Computed values

r2SCAN predicts that Y8S7 in I4/mmm has a lattice constant a of 7.782 Å and a lattice constant c of 11.01 Å.

r2SCAN gives Sn substituting for Sb (5-fold site) in CuTi2Sb3 in P-4m2 (1 in 12) a lattice constant a of 3.793 Å, a lattice constant c of 8.254 Å, a mean distance from the doped site to its 5 nearest neighbours of 2.909 Å and a change in volume per atom of 0.183 %.

r2SCAN predicts that Bi replacing Zr (8-fold site) in Mn5Si3-type Zr5Si3 in P63/mcm, #193 (5% Bi-doped) has a lattice constant a of 8.032 Å, a lattice constant c of 5.592 Å, a mean distance from the doped site to its 8 nearest neighbours of 2.923 Å and a change in volume per atom of 1.279 %.

r2SCAN gives Fe replacing Pd in TaPd2 in Immm, #71 (1 out of 18) a lattice constant a of 2.854 Å, a lattice constant b of 3.856 Å, a lattice constant c of 8.435 Å, a mean distance from the doped site to its 12 nearest neighbours of 2.777 Å and a change in volume per atom of -0.389 %.